Ga2Rh4FeAg [P4/mmm, #123] by PBEsol → a 4.213 Å, unit-cell edge length c 6.192 Å, density ρ 10.80 g/cm^3, average nearest-neighbor distance ⟨dNN⟩ 2.588 Å, Ga–neighbour distance averaged over the 8 closest atoms 2.615 Å
Ni2Fe(001) [Cmcm, #63], 7.0 Å thick by HSE06 (remark: doubtful: it includes the strain energy of another functional's geometry) → surface energy per unit area 2.16 J/m²
W2Ta2SSe7 [P3m1, #156], neutral tungsten-site vacancy (next to 6 Se), supercell of 48 atoms by rVV10 → DOS within ~0.4 eV of EF 0.540 states/eV per atom
YNaO2 [C2/c, #15], neutral yttrium-site vacancy (site 1 of 2), supercell of 32 atoms by HSE06 → computed largest spacing between adjacent energy levels near the Fermi level 4.376 eV, computed energy gap between occupied and unoccupied states 0.222 eV, net spin magnetic moment per cell 3 μ_B, largest single-site spin moment (m_max) 0.690 μ_B
Al7Ti3 [C2/m, #12] by SCAN+rVV10 → DOS within ~0.2 eV of EF 0.446 states/eV per atom
skippenite (Bi2Se2Te) [R-3m], Cd substituting for Bi, 1 in 14 by HSE06+D3(BJ) → computed energy gap between occupied and unoccupied states 0.000 eV
GaVO2 [R-3m, #166] by PBEsol → incompressibility 104 GPa
V2InAlO8 [C2/m, #12] by GAM (remark: doubtful) → electron effective mass m* 4.07 mₑ
ordered Ta0.5Nb0.5As2 [P2/m, #10] by r2SCAN → formation enthalpy -0.58 eV/atom
AlTaSi, (0001)-oriented slab, approx. thickness 11 Å, In instead of the outermost Al by MS0 → work function φ 4.17 eV
V3Sn [P4/mmm], neutral V-on-Sn antisite, 32-atom cell, V-rich by PET-OMat-S (machine-learned potential) → E_form 0.32 eV
RbCsTe [P4/nmm, #129], neutral tellurium-site vacancy, supercell of 24 atoms by RS-DDH → computed energy gap between occupied and unoccupied states 1.822 eV
α-HgS, silicon-on-mercury substitution, substituted fraction x = 1/12 by HSE06 (remark: doubtful) → computed largest spacing between adjacent energy levels near the Fermi level 0.715 eV; vs experiment: undoped HgS (α (cinnabar, hexagonal), P3121): band gap 2.0 eV
Ag3CuCa4Te4F4 [I-42m, #121] by PBEsol → formation enthalpy -1.88 eV/atom
Zn5SSe2Te2 [I-4m2], (100) surface, 6.1 Å film by r²SCAN+D4 → IP 5.36 eV
Sc3RuCoGa4 [P3] by r2SCAN → a 7.233 Å, unit-cell edge length c 3.238 Å
Au4BaAs2(100) [C2/m, #12], 12.0 Å thick by HISS → DOS within ~0.2 eV of EF 0.085 states/eV per atom
Ag3Au(010) [C2/m, #12], 8.6 Å thick by PBEsol → surface energy per unit area 1.21 J/m²
SnGe2Si7 [P1], neutral Ge vacancy (site 2 of 2), 30-atom cell, from the pure elements by PBEsol (remark: doubtful) → E_form 2.82 eV
ordered Mg0.4Zn0.6Se(100) [I-4m2, #119], 8.1 Å thick by PBEsol → IP 5.94 eV
CrTlO2Cl2 [Pmm2, #25] by r²SCAN+rVV10 → formation enthalpy -1.40 eV/atom
Al2Ti8CN5 [P-3m1, #164], zinc-on-aluminum substitution, x_Zn = 25% by PBEsol → DOS within ~0.4 eV of EF 0.384 states/eV per atom
Bi3TiBa(10-10) [P63/mmc, #194], 13.0 Å thick by BEEF-vdW → DOS within ~0.2 eV of EF 0.625 states/eV per atom
PdSrP(11-20) [P63/mmc, #194], 8.2 Å thick by PBEsol → surface energy per unit area 1.17 J/m²
MoW2S4Te2 [Cm, #8] by r²SCAN+D3(BJ) → harmonic average of the effective mass of holes over crystal directions 0.839 mₑ
AuAsTe4(010) [C2/m, #12], 6.3 Å thick by HSE12s (remark: doubtful: this k-mesh is coarse for a metal) → E_vac − E_CBM 4.99 eV
ZnPd2CoSc4 [R-3m, #166], neutral scandium-site vacancy (next to 1 Co, 4 Pd, 6 Sc and 3 Zn), supercell of 32 atoms by HSEsol → DOS within ~0.4 eV of EF 0.444 states/eV per atom
WTaAs2 [Pmn21, #31] by vdW-DF2 → DOS within ~0.4 eV of EF 0.410 states/eV per atom
NiRu4(010) [Immm, #71], 7.4 Å thick by optB86b-vdW (remark: doubtful: it includes the strain energy of another functional's geometry) → surface energy per unit area 3.28 J/m²
IrTiP [P-62m, #189] by PET-OMat-S (machine-learned potential) → G_Hill 82.34 GPa, polycrystalline Young's modulus (Hill) 219.1 GPa, C11 382.6 GPa, C12 163.0 GPa, C13 141.3 GPa, C33 297.5 GPa
cubic CdO2 [Pa-3, #205], neutral cadmium-site vacancy, supercell of 24 atoms by r2SCAN (remark: doubtful: the moment doesn't fit the electron count, so bands are partly filled on this k-mesh) → net spin magnetic moment per cell 1.77 μ_B, largest single-site spin moment (m_max) 0.129 μ_B
IrFe2Ti [F-43m, #216], neutral iridium antisite on the iron site (next to 4 Fe and 4 Ir), relative to the pure elements, supercell of 32 atoms by PBEsol → E_form 0.69 eV